{"compound": "Ca2NbN3", "space_group": "C2/c", "method": "DFT (r2SCAN)", "volume per atom [Å³/atom]": 16}
{"compound": "Li2CdSiS2Se2", "space_group": "C2", "method": "DFT (LDA)", "volume per atom [Å³/atom]": 21}
{"compound": "Ag2Bi2ZrO4Se2", "space_group": "I4/mmm", "system": "(001) in-plane biaxial strain of +1.5%", "method": "DFT-PBEsol", "volume per atom [Å³/atom]": 16}
{"compound": "K8NaLi3As4", "space_group": "Imm2", "method": "DFT-PBEsol", "volume per atom [Å³/atom]": 30}
{"compound": "Rh2Co2PtAl5", "space_group": "C2/m", "method": "DFT-PBEsol", "volume per atom [Å³/atom]": 13}
{"compound": "Cr3Au", "space_group": "Pm-3n", "method": "HSE03", "volume per atom [Å³/atom]": 13}
{"compound": "Ba4Zr4O11", "space_group": "Amm2", "method": "hybrid DFT (HSE06)", "remark": "doubtful", "volume per atom [Å³/atom]": 16}
{"compound": "CoAg2CuSn2", "space_group": "Immm", "method": "DFT-PBEsol", "remark": "not the ground state", "volume per atom [Å³/atom]": 17}
{"compound": "Mg5PdIn", "space_group": "P4/mmm", "method": "GAM", "volume per atom [Å³/atom]": 22}
{"compound": "Fe6O", "space_group": "P-31m", "method": "PET-OMat-S (machine-learned potential)", "volume per atom [Å³/atom]": 14}
{"compound": "WPt2Al4", "space_group": "R-3m", "method": "hybrid DFT (HSE06)", "volume per atom [Å³/atom]": 16}
{"compound": "SnGe3", "space_group": "R3m", "method": "PET-OMAD-S (machine-learned potential)", "volume per atom [Å³/atom]": 26}